First-principles data

ωB97X-D3(BJ) run on the reactant complex of the gas-phase protolysis InCl3 + (CH3)3CNH2 → In((CH3)3CNH)Cl2 + HCl, singlet finished: d(H–Cl) for the bond formed by the reaction = 3.03 Å, Mayer bond index of the H-Cl bond that the reaction creates = 0.00
ωB97X-D3(BJ) run on the reactant complex of the gas-phase protolysis MoOCl4 + PH3 → MoO(PH2)Cl3 + HCl, singlet finished: d(H–Cl) for the bond formed by the reaction = 3.32 Å, Mayer bond index of the H-Cl bond that the reaction creates = 0.00